C54 TiSi2 was studied in vdW-DF-C09, where its average DOS within approximately ±0.4 eV of the Fermi level equals 0.371 states/eV per atom.

Within rVV10, a 2D slab of AlInS3 [Cmc21] (layer number N = 1) is found to have a calculated minimum vertical band gap of 1.955 eV.

The (001) surface of Co2PdNi6 [C2/m] (7.1 Å film) was studied in EAM (force field), where its surface energy γ equals 2.1 J/m2.

Within r²SCAN, silicon on the aluminum site (site 4 of 6) in Al6AgNiRu2 [C2] (site fraction 1/18) is found to have a lattice constant a of 4.422 Å, a cell length b of 14.10 Å, a lattice constant c of 4.417 Å, a doped-site bond distance d_avg, averaged over the 14 nearest neighbours of 2.785 Å and a volume change per atom of -0.456 %.